## interstitial H atom in the vicinity of the a-Al2O3/a-SiO2 interface, site in a-Al2O3 at 2.5 Å from interface no. 2, bound to 1 O in the +1 state and to 2 Al in the -1 state
HISS results
remark: one site in one model; a metastable level in HSE06; its depth differs with its charge; the same calculation in HSE06 missed its lab check
transition level above valence band of amorphous Al2O3 (+1/0): 5.98 eV